Calculated properties

Calculations on a film of Sb(0001) on Bi<sub>2</sub>O<sub>3</sub>(010) with r2SCAN+rVV10 with HSE06 band edges (remark: this method failed a lab check: a barrier's change between two metals on one substrate) yield an n-type Schottky barrier height of 0.620 eV and a p-type Schottky barrier height of 2.44 eV. With r2SCAN+rVV10 with HSE06 band edges, we obtain for a film of NbGe<sub>2</sub>(0001) on Ag<sub>2</sub>SO<sub>4</sub>(001) (remark: this method failed a lab check: a barrier's change between two metals on one substrate) an n-type Schottky barrier height of 1.14 eV and a p-type Schottky barrier height of 2.02 eV. Calculations on a film of YP(100) on GaP(110) with r2SCAN+rVV10 with HSE06 band edges (remark: this method failed a lab check: a barrier's change between two metals on one substrate) yield an n-type Schottky barrier height of 1.05 eV and a p-type Schottky barrier height of 1.16 eV. With r2SCAN+rVV10 with HSE06 band edges, we obtain for a film of WP<sub>2</sub>(010) on KF(100) (remark: this method failed a lab check: a barrier's change between two metals on one substrate) an n-type Schottky barrier height of 5.15 eV and a p-type Schottky barrier height of 3.25 eV. Calculations on Na(110) on a baddeleyite-structured HfO<sub>2</sub>(001) substrate with r2SCAN+rVV10 with HSE06 band edges yield an n-type Schottky barrier height of 0.968 eV. With r2SCAN+rVV10 with HSE06 band edges, we obtain for a film of Bi(0001) on Sc<sub>2</sub>Se<sub>3</sub>(001) (remark: this method failed a lab check: a barrier's change between two metals on one substrate) an n-type Schottky barrier height of 0.260 eV and a p-type Schottky barrier height of 0.989 eV. Calculations on I4/mmm TiH2(101) on P-1 HfZrO4(110) [baddeleyite (110)] with r2SCAN+rVV10 with HSE06 band edges (remark: this method failed a lab check: a barrier's change between two metals on one substrate) yield an n-type Schottky barrier height of 1.36 eV and a p-type Schottky barrier height of 4.01 eV. Calculations on Bi on ZnSe(001) with r2SCAN with HSE06 band edges (remark: this method failed a lab check: a barrier's change between two contacts on one III–V crystal; this method failed a lab check: a barrier's change between two nitrides or other such compounds on Si or Ge) yield an n-type Schottky barrier height of 1.30 eV and a p-type Schottky barrier height of 0.993 eV. Experiment gives Bi on ZnSe a Schottky barrier for electrons of 1.14 eV (300 K, n-type, highest reported value). Calculations on a film of TiSe<sub>2</sub>(0001) on CaF<sub>2</sub>(111) with r2SCAN+rVV10 with HSE06 band edges (remark: this method failed a lab check: a barrier's change between two metals on one substrate) yield an n-type Schottky barrier height of 5.26 eV and a p-type Schottky barrier height of 4.24 eV. Calculations on a film of NdPt<sub>2</sub>(110) on cubic CdSe(110) with r2SCAN+rVV10 with HSE06 band edges (remark: this method failed a lab check: a barrier's change between two metals on one substrate; 4f levels left out) yield an n-type Schottky barrier height of -0.293 eV and a p-type Schottky barrier height of 1.68 eV. With r2SCAN+rVV10 with HSE06 band edges, we obtain for 1L-arsenene contacted by CoSi<sub>2</sub>(111) (remark: this method failed a lab check: a barrier's change between two contacts, against spectra) an n-type Schottky barrier height of 0.823 eV and a p-type Schottky barrier height of 1.28 eV. Calculations on a film of Ta<sub>2</sub>C(10-10) on LaYO<sub>3</sub>(110) with r2SCAN+rVV10 with HSE06 band edges (remark: this method failed a lab check: a barrier's change between two metals on one substrate) yield an n-type Schottky barrier height of 2.16 eV and a p-type Schottky barrier height of 4.19 eV.